Simulation summary

At the PET-OMat-S+D3(BJ) (machine-learned potential) level, GeSi2N4 [P21/m] (+1.6% uniaxial strain along [010]) shows an energy difference ΔE with respect to the unstrained lattice of 3.738 meV per atom and a uniaxial stress (+ tensile, − compressive) of 6.728 GPa.
According to DFT-PBEsol, melilite-type Sr2MgSi2O7 [P-421m] (on the lattice of Sr2MgGe2O7) has a calculated lowest direct band-gap energy E_dir of 4.465 eV.
At the SCAN level, CdCrSi [C2] (remark: doubtful: it includes the strain energy of another functional's geometry) shows a formation energy from the elements of 0.25 eV/atom.
At the DFT-PBEsol level, ordered InP0.5Sb0.5 [R3m] (P = 2 GPa) shows an average volume per atom of 29.4 Å³ per atom.
At the DFT-PBEsol level, In2GaAl2Sb5 [Cm] (-3% biaxial strain in the (001) plane) shows a reciprocal of the direction-averaged inverse hole effective mass of 0.097 mₑ, an energy difference ΔE with respect to the unstrained lattice of 16.41 meV per atom and a mean biaxial stress (tension positive) of -2.743 GPa.
At the DFT (r2SCAN) level, GeSi2 [P-3m1] (-2.4% (0001) biaxial strain) shows a calculated lowest direct band-gap energy E_dir of 1.412 eV.
According to DFT-PBE, PtIn2 [Fm-3m] has a near-Fermi-level density of states (DOS, window half-width ≈ 0.2 eV) of 0.401 states/eV per atom, an average electron speed at the Fermi level of 10.89 10⁵ m/s, an isotropic shear modulus μ (Hill approximation) of 27.60 GPa, a Young's modulus (Voigt–Reuss–Hill average) of 75.15 GPa, a single-crystal elastic constant C11 of 124.8 GPa and a single-crystal elastic constant C12 of 73.06 GPa.
At the DFT (r2SCAN) level, VCuO4 [Imma] ([001] axis strained uniaxially by +3%) shows a unit-cell parameter a of 5.602 angstrom, a b-axis lattice constant of 6.128 angstrom, a cell length c of 7.762 angstrom, a volumetric mass density of 4.449 g/cm^3, an average nearest-neighbor distance of 1.755 angstrom and a shortest V–X distance (X in the first shell) of 1.671 angstrom.
According to PET-OMAD-S (machine-learned potential), ordered W0.125Mo0.875N [P3m1] (-4.5% (0001) biaxial strain) has an energy difference ΔE with respect to the unstrained lattice of 76.31 meV per atom and a mean biaxial stress (tension positive) of -31.08 GPa.
At the GLLB-SC level, ordered NaTa0.5Nb0.5O3 [Fm-3m] shows an electron band mass of 0.53 mₑ.
According to DFT (r2SCAN), TaSi3C2Ge2 [Cmm2] (P = 5 GPa) has an average volume per atom of 14.6 Å³ per atom.
At the DFT (LDA) level, ordered Zr0.5Ti0.5O2 [Cmmm] ([001] axis strained uniaxially by +0.75%) shows an energy difference ΔE with respect to the unstrained lattice of 0.730 meV per atom and a uniaxial stress (+ tensile, − compressive) of 2.709 GPa.